Simulation summary

At the DFT-LDA level, a neutral P monovacancy (V_P) (site 4 of 4) in InGaP2 (space group No. 115) (32-atom cell, from the pure elements) (remark: doubtful: it includes the strain energy of another functional's geometry) shows an energy of formation of 3.15 eV. At the r²SCAN+D3(BJ) level, the YLuO3 (11-20) surface (space group No. 161) (5.7 Å film) shows a conduction band minimum below the vacuum level of 1.75 eV. According to SCAN, MgCd7Si4 (space group No. 215) has a density of electronic states g(E) within roughly 0.4 eV on either side of the Fermi level of 0.183 states/eV per atom and a mixing enthalpy with respect to Fm-3m Mg2Si and Fm-3m Cd2Si of -7.412 meV atom⁻¹. At the HSE06 hybrid DFT level, a Mo atom occupying a Sn lattice site (Mo_Sn) in 1T-tin(IV) selenide (space group No. 164) (1 in 9) shows a calculated largest spacing between adjacent energy levels near the Fermi level of 0.249 eV and a calculated highest occupied to lowest unoccupied eigenvalue gap of 0.000 eV. In the lab, undoped SnSe2 (P-3m1) shows a band gap of 1.05 eV (approximate value). At the r2SCAN meta-GGA level, the RhNi2Al3 (110) surface (space group No. 123) (12.3 Å film) shows a surface energy σ of 1.83 J/m^2. At the AM05 level, In substituting for Tl (site 2 of 2) in AuTlSb (space group Pna21) (1 in 8) shows a density of electronic states g(E) within roughly 0.4 eV on either side of the Fermi level of 0.308 states/eV per atom. According to PBE0, a F atom occupying an O lattice site (F_O) in Ca4IrO6 (space group No. 167) (1 in 24) has a calculated largest spacing between adjacent energy levels near the Fermi level of 2.606 eV, a calculated highest occupied to lowest unoccupied eigenvalue gap of 1.306 eV, a total spin moment per cell of 3 μ_B and a largest single-site spin moment (m_max) of 0.577 μ_B. At the DFT (PBEsol) level, copper germanium telluride (space group No. 8) shows a density of electronic states g(E) within roughly 0.4 eV on either side of the Fermi level of 0.235 states/eV per atom, a VRH shear modulus G of 23.52 GPa, a Young's modulus (Voigt–Reuss–Hill average) of 62.22 GPa, a νH of 0.323, a vL (polycrystal) of 3.818 km/s and an aggregate shear-wave velocity VS of 1.954 km/s. According to DFT-LDA, a Zr atom occupying a Ba lattice site (Zr_Ba) (4-fold site) in palmierite-type Ba3Nb2O8 (1 in 6) (remark: doubtful: the moment doesn't fit the electron count, so bands are partly filled on this k-mesh) has a calculated largest spacing between adjacent energy levels near the Fermi level of 3.177 eV and a calculated highest occupied to lowest unoccupied eigenvalue gap of 0.000 eV. At the HSE06 hybrid DFT level, a neutral Ge monovacancy (V_Ge) (site 1 of 3) in Ge5Te6 (space group No. 12) (33-atom cell) shows a density of electronic states g(E) within roughly 0.4 eV on either side of the Fermi level of 0.473 states/eV per atom. According to HSE06 hybrid DFT, the ZrCoSi (100) surface (space group No. 62) (16.0 Å film) has a density of electronic states g(E) within roughly 0.2 eV on either side of the Fermi level of 0.438 states/eV per atom. At the DFT-LDA level, Sn4Cd3HgSe8 (space group No. 160) (remark: doubtful: it includes the strain energy of another functional's geometry) shows a mixing enthalpy with respect to R3m SnHgSe2 and R3m SnCdSe2 of -0.502 meV atom⁻¹.